Simulation summary

a shorted capacitor of tetragonal (P4mm) BaTiO3 (001) between Pt(001) electrodes, 17 cation planes thick, ending in TiO2, fcc Pt strained to fit the film, abrupt single-domain model, with Nb in place of all the outermost cations at its top interface, polarized toward the top interface, reached by spontaneous reversal from the opposite polarity by PBEsol on r2SCAN+rVV10 geometries (remark: the same calculation in HSE06 missed its lab check) => electron Schottky barrier height with polarization pointing away from the interface 0.31 eV, n-type SBH (polarization into the interface) 0.49 eV, Φ$_{p}$ (P pointing away from the interface) 1.53 eV, p-type Schottky barrier with polarisation pointing towards the interface 1.34 eV
short-circuited Ru(0001)/ZrO$_{2}$(111)/Ru(0001) capacitor with a polar Pca2_1 film, 6 cation planes thick, hcp Ru strained to fit the film, abrupt single-domain model, polarization counted from cubic fluorite, with 1/2 O added for each outermost cation at its top interface, polarized toward the top interface by r2SCAN+rVV10 (remark: the same calculation in HSE06 missed its lab check) => electron Schottky barrier height with polarization pointing away from the interface 1.69 eV, n-type SBH (polarization into the interface) 2.22 eV, Φ$_{p}$ (P pointing away from the interface) 2.71 eV, p-type Schottky barrier with polarisation pointing towards the interface 2.19 eV
a shorted capacitor of wurtzite Zn0.67Mg0.33O (0001) between Si-ended NiSi2(111) electrodes, 8 cation planes thick, ordered alloy with zigzag chains of the rarer cation, fluorite-type NiSi2 strained to fit the film, abrupt single-domain model by LDA on r2SCAN+rVV10 geometries (remark: the same calculation in HSE06 missed its lab check; carriers spilled into the film in r2SCAN+rVV10, so barriers and fields reflect a pinned band edge, not the interface) => electron Schottky barrier height with polarization pointing away from the interface -0.34 eV, n-type SBH (polarization into the interface) -0.37 eV, Φ$_{p}$ (P pointing away from the interface) 2.01 eV, p-type Schottky barrier with polarisation pointing towards the interface 2.04 eV
ferroelectric orthorhombic (Pca2_1) Hf$_{0.5}$Zr$_{0.5}$O$_{2}$(111) sandwiched between short-circuited Ir(111) electrodes, 6 cation planes thick, ordered alloy, fcc Ir strained to fit the film, abrupt single-domain model, polarization counted from cubic fluorite, with 1/2 O removed for each outermost cation at its top interface, polarized toward the top interface by r2SCAN+rVV10 (remark: the same calculation in HSE06 missed its lab check) => electron Schottky barrier height with polarization pointing away from the interface 2.07 eV, n-type SBH (polarization into the interface) 1.97 eV, Φ$_{p}$ (P pointing away from the interface) 2.50 eV, p-type Schottky barrier with polarisation pointing towards the interface 2.61 eV
wurtzite AlN(0001) sandwiched between short-circuited Ru(0001) electrodes, 8 cation planes thick, hcp Ru strained to fit the film, abrupt single-domain model, with 1/3 H added for each outermost cation at its top interface, polarized away from the top interface by LDA on r2SCAN+rVV10 geometries (remark: the same calculation in HSE06 missed its lab check; sensitive to the k-mesh) => electron Schottky barrier height with polarization pointing away from the interface 2.67 eV, n-type SBH (polarization into the interface) 2.80 eV, Φ$_{p}$ (P pointing away from the interface) 1.66 eV, p-type Schottky barrier with polarisation pointing towards the interface 1.52 eV
shorted capacitor of wurtzite Al0.67Sc0.33N (0001) on Pt(111) and under Ti(0001), 8 cation planes thick, ordered alloy with zigzag chains of the rarer cation, fcc Pt and hcp Ti strained to fit the film, single domain, polarized toward the top interface by LDA on r2SCAN+rVV10 geometries (remark: the same calculation in HSE06 missed its lab check; an electrode reconstructed; an interface reacted) => electron Schottky barrier height with polarization pointing away from the interface 1.18 eV, n-type SBH (polarization into the interface) 0.55 eV, Φ$_{p}$ (P pointing away from the interface) 1.26 eV, p-type Schottky barrier with polarisation pointing towards the interface 1.88 eV
short-circuited W(110)/ZrO$_{2}$(001)/W(110) capacitor with a polar Pca2_1 film, 8 cation planes thick, bcc W strained to fit the film, abrupt single-domain model, polarization counted from cubic fluorite, with 1/2 F added for each outermost cation at its top interface, polarized away from the top interface by r2SCAN+rVV10 (remark: the same calculation in HSE06 missed its lab check) => electron Schottky barrier height with polarization pointing away from the interface 1.30 eV, n-type SBH (polarization into the interface) 1.89 eV, Φ$_{p}$ (P pointing away from the interface) 3.11 eV, p-type Schottky barrier with polarisation pointing towards the interface 2.52 eV
IrO$_{2}$(101)/PbZr$_{0.5}$Ti$_{0.5}$O$_{3}$(001)/IrO$_{2}$(101) capacitor (P4mm film, O-terminated electrodes) under short-circuit conditions, 11 cation planes thick, ending in PbO, ordered alloy, rutile IrO2 strained to fit the film, single domain by PBEsol on r2SCAN+rVV10 geometries (remark: the same calculation in HSE06 missed its lab check; the electrode is strained by up to 5.9%; an interface reacted) => electron Schottky barrier height with polarization pointing away from the interface 1.44 eV, n-type SBH (polarization into the interface) 1.01 eV, Φ$_{p}$ (P pointing away from the interface) 0.96 eV, p-type Schottky barrier with polarisation pointing towards the interface 1.38 eV